Simulation summary

## gas-phase dissociative electron attachment e⁻ + SbCl2(NEt2) → SbCl(NEt2) + Cl⁻
PBE0-D3(BJ)//ωB97X-D3(BJ) results
remark: not checked against measurements
Eth (thermochemical, 0 K): -0.04 eV

## wurtzite GaN co-doped with Ca (16.7% of cation sites) and Hf (16.7% of cation sites), (0001) layer, -2% biaxial strain, one quasi-random Ga32Ca8Hf8N48 structure, lowest polarization-inversion path found with no constraint on the path, 48 formula units
r²SCAN+rVV10 results
VTS per cation: 25.44 Å³
c/a ratio in the transition-state geometry: 1.664
theoretical bandgap (at the transition state): 1.83 eV

## SrO (Fm-3m), cleavage on the (210) plane, cut between atomic planes 1.15 Å apart, with Sr and O outermost on both sides
DFT-r2SCAN results
rigid decohesion energy at an opening of 1.4 Å: 1.524 J m⁻²
rigid decohesion energy at an opening of 1.9 Å: 1.888 J m⁻²
rigid decohesion energy at an opening of 2.6 Å: 2.169 J m⁻²
rigid decohesion energy at an opening of 3.6 Å: 2.325 J m⁻²
ideal work of separation (rigid, fully separated): 2.386 J m⁻²

## IrSi (No. 62), Ni diffusing interstitially, b is the shortest and c the longest lattice vector
RPBE on r²SCAN geometries results
remark: not checked against measurements
activation energy for migration in the [010] direction: 1.78 eV
barrier to long-range 3D migration: 2.29 eV
solution energy at the highest saddle point, relative to bulk Ni: 2.54 eV